DFT (r2SCAN) gives orthorhombic Li5AgCu4 (Cmmm, No. 65) (-2.25% uniaxial strain along [100]) a lowest optical phonon frequency at Γ (imaginary shown as negative) of 53.91 cm^-1. MACE-MPA-0 (machine-learned potential) gives BaPtP2 (P2/m) a lowest optical phonon frequency at Γ (imaginary shown as negative) of 74.75 cm^-1. hybrid DFT (HSE06) predicts that orthorhombic W2V3 (Fmmm, No. 69) (on the lattice of Ta2V3) has a lowest optical phonon frequency at Γ (imaginary shown as negative) of 81.55 cm^-1. PET-OMat-S+D3(BJ) (machine-learned potential) gives trigonal Cd3Ga3Te2SeI3 (P31m, No. 157) a lowest optical phonon frequency at Γ (imaginary shown as negative) of 33.25 cm^-1. DFT (r2SCAN) gives monoclinic ordered Sn0.375Si0.125Ge0.5 (Cm, No. 8) (+3% uniaxial strain along [001], other dimensions held) a lowest optical phonon frequency at Γ (imaginary shown as negative) of 43.67 cm^-1. DFT (PBEsol) gives NaNO3 (R32) a lowest optical phonon frequency at Γ (imaginary shown as negative) of 39.31 cm^-1. GFN1-xTB (tight binding) gives hexagonal ordered W0.75Mo0.25S2 (P-6m2, No. 187) (remark: doubtful: it relaxed to a cell whose proportions differ from the given one's by over 8%) a lowest optical phonon frequency at Γ (imaginary shown as negative) of 14.68 cm^-1. DFT (PBEsol) predicts that orthorhombic Mo3Al (Immm, No. 71) has a lowest optical phonon frequency at Γ (imaginary shown as negative) of 160.2 cm^-1, a λe-ph of 0.559 and an electron mean free path at 300 K of 4.162 nm. SevenNet-0 (machine-learned potential) predicts that Li3Sb (Fm-3m) has a lowest optical phonon frequency at Γ (imaginary shown as negative) of 149.2 cm^-1. SevenNet-l3i5 (machine-learned potential) gives tetragonal LaCoAs (I4_1md, No. 109) a lowest optical phonon frequency at Γ (imaginary shown as negative) of 36.89 cm^-1. PET-OMAD-S (machine-learned potential) gives tetragonal YLuNbAsO8 (I-4m2, No. 119) a lowest optical phonon frequency at Γ (imaginary shown as negative) of 82.32 cm^-1. rVV10 predicts that orthorhombic H5NBr2 (Imm2, No. 44) has a lowest optical phonon frequency at Γ (imaginary shown as negative) of 62.73 cm^-1. DFT (PBEsol) predicts that wurtzite-derived BeSiN2 has a lowest optical phonon frequency at Γ (imaginary shown as negative) of 287.5 cm^-1. DFT (r2SCAN) gives cubic ordered Al0.25In0.75P (P-43m, No. 215) a lowest optical phonon frequency at Γ (imaginary shown as negative) of 70.06 cm^-1, an average high-frequency dielectric constant of 8.924, a polarization-averaged long-wavelength refractive index of 2.987 and an extraordinary minus ordinary refractive index of 0.000. DFT (PBEsol) predicts that tetragonal Rb2GaF5 (P4/mmm, No. 123) has a lowest optical phonon frequency at Γ (imaginary shown as negative) of 59.40 cm^-1, an average high-frequency dielectric constant of 2.018, a polarization-averaged long-wavelength refractive index of 1.420 and an extraordinary minus ordinary refractive index of 0.034. DFT (PBEsol) gives Cs2KMoBr6 (Fm-3m) (on the lattice of Cs2KMoCl6) a lowest optical phonon frequency at Γ (imaginary shown as negative) of -26.04 cm^-1.